Calculated properties

[r2SCAN with HSE06 band edges] Hf5Sn3 deposited on AlGaN2 (000-1) (remark: this method failed its lab check): electron Schottky barrier = 1.67 eV, hole Schottky barrier = 2.51 eV
[r²SCAN] RhTe2 deposited on GaN (0001): interface energy = 1.27 J/m²
[r²SCAN] largely disordered CaPd/a-HfO2, interfacial oxygen 2 nm⁻² (remark: a learned potential made the glass; this method failed its lab check): effective gate work function φ_m,eff = 3.485 eV
[r2SCAN+rVV10] F-43m InP(111)B on P-3m1 Ge2Sb2Te5(0001): interfacial work of separation = 0.41 J/m², shortest interatomic distance across the interface = 3.16 Å, interface dipole potential = 0.38 eV
[r²SCAN] crystalline NbAlC2 on amorphous ZrO2 with 7 O/nm² between them (remark: a learned potential made the glass): Φ_m of the separated electrode = 5.849 eV
[r2SCAN+rVV10] Im-3m Nb(100) on C2/c BiVO4(010): shortest interatomic distance across the interface = 2.01 Å, interface dipole potential = -1.66 eV
[r2SCAN+rVV10] interface between TiN (001) and KBr (001) (rock salt structure) (remark: this method failed a lab check: a work of adhesion's change between two substrates): interfacial work of separation = 0.35 J/m², adhesion work (no more than twice the surface energy of the metal) = 0.35 J/m², contact angle θ = 144 °
[r2SCAN+rVV10] tetragonal FeF2 (110)/trigonal SiO2 (01-11): shortest interatomic distance across the interface = 1.61 Å
[HSE06] tetragonal CdZnTe2 (100) [zincblende (110)]/tetragonal AgInTe2 (110) (remark: not checked against measurements): valence band offset ΔE_v (positive if lower in the substrate) = -0.20 eV, conduction band offset ΔE_c (positive if lower in the substrate) = 0.54 eV
[r2SCAN+rVV10] orthorhombic ZrO2 (210)/hexagonal Ti (0001) (remark: this method missed its lab check): out-of-plane static ε_r of the film = 22.8
[r2SCAN+rVV10 with HSE06 band edges] monolayer PbI2 on TiS2 (remark: this method failed a lab check: a barrier's change between two contacts, against spectra): hole Schottky barrier = 0.926 eV
[r2SCAN+rVV10 with HSE06 band edges] cubic ZrW2 (111)/InSe (0001) (P-6m2) contact (remark: this method failed a lab check: a barrier's change between two metals on one substrate): electron Schottky barrier = 0.65 eV, hole Schottky barrier = 0.46 eV
[r2SCAN+rVV10] tetragonal ZrO2 (101)/1L-SnS2 (remark: it rests on a soft mode; an idealized interface; this method failed its lab check): inverse interface capacitance (electronic and ionic response) = 3.7 m²/F, relaxed-ion EOT penalty = 1.3 Å
[r²SCAN] NbC on GaSb(110): interface energy = 1.19 J/m²
[r2SCAN+rVV10] cubic SiC2N4 (100) (distorted by relaxation)/phosphorene (remark: this method missed its lab check): out-of-plane ε_∞ of the film = 2.43
[HSE06] Ge_Si at the ZrSi2(010)/Si(001) interface, 1.69×10¹⁴ cm⁻² (remark: the contact is strongly strained; an idealized interface; the same calculation in r2SCAN failed its lab check): impurity energy at the interface relative to the Si interior = -0.11 eV, ΔE_seg (ZrSi2 bulk → interface) = 0.00 eV, partition energy in ZrSi2 relative to Si = -0.11 eV
[r2SCAN+rVV10] P6422 TaSi2(10-10) on Pa-3 MgSe2(100) (remark: this method failed a lab check: work of separation): interfacial work of separation = 1.78 J/m²
[r2SCAN+rVV10] I-42d ZnSiAs2(100) on F-43m GaAs(100), fit 2: interfacial work of separation = 2.18 J/m², shortest interatomic distance across the interface = 2.38 Å, interface dipole energy = 0.53 eV
[r²SCAN] Sn on β-Ga2O3(100): interface energy = 1.03 J/m²
[r2SCAN+rVV10] cubic Ge (110)/tetragonal ZnGeAs2 (110) (remark: not checked against measurements): valence band offset ΔE_v (positive if lower in the substrate) = 0.43 eV, conduction band offset ΔE_c (positive if lower in the substrate) = 0.20 eV
[r2SCAN+rVV10] orthorhombic KAuO2 (011)/cubic InSb (110): interfacial work of separation = 0.54 J/m², shortest interatomic distance across the interface = 2.38 Å, interface dipole potential = -0.93 eV
[r2SCAN+rVV10] Ni(111) on TiN(110) (rock salt structure): interfacial work of separation = 3.44 J/m², adhesion work (no more than twice the surface energy of the metal) = 3.44 J/m², contact angle θ = 67 °, interface distance d_int = 1.91 Å
[r2SCAN+rVV10] P-1 In4Sn3O12(01-1) on P-3m1 HfS2(0001): interfacial work of separation = 0.60 J/m², shortest interatomic distance across the interface = 2.00 Å, interface dipole potential = -0.02 eV
[r2SCAN+rVV10] Pm-3m Fe4N(100) on Pnma SrRuO3(010): interfacial work of separation = 4.56 J/m², shortest interatomic distance across the interface = 1.80 Å, contact potential difference = -0.62 eV
[r2SCAN+rVV10] Pm-3m NdHg(110) on P63mc ZnO(11-20): shortest interatomic distance across the interface = 2.28 Å, interface dipole potential = -0.85 eV
[r2SCAN with HSE06 band edges] Cr deposited on β-Ga2O3 (001) (remark: this method failed its lab check): electron Schottky barrier = 0.21 eV, hole Schottky barrier = 3.97 eV
[r²SCAN] crystalline Zr3NbC4 on amorphous Al2O3 with 2 O/nm² between them (remark: a learned potential made the glass; this method failed its lab check): effective gate work function φ_m,eff = 3.607 eV
[r²SCAN] Zr2Ag deposited on Si (110): interface energy = -0.95 J/m²
[r²SCAN] TiCr2 deposited on InAs (001): interface energy = 0.22 J/m²
[r2SCAN+rVV10] P42/mnm RuO2(100) on R-3m KTbS2(10-14) (remark: this method failed a lab check: work of separation): interfacial work of separation = 1.09 J/m²
[r2SCAN+rVV10 with HSE06 band edges] tetragonal SnO (001)/orthorhombic SrSnO3 (010): valence band offset ΔE_v (positive if lower in the substrate) = 3.07 eV, conduction band offset ΔE_c (positive if lower in the substrate) = -0.26 eV
[r²SCAN] TaPt3 on GaAs(110): interface energy = 1.11 J/m²